Task: estimate the MACE-MPA-0 (machine-learned potential) result for the point defect V_Fe⁰ (next to 5 Ni and 7 Pt) in Fe3Pt4PdNi4 (space group Pm, No. 6) (24-atom supercell, referenced to the pure elements).
Answer: ΔEf 1.35 eV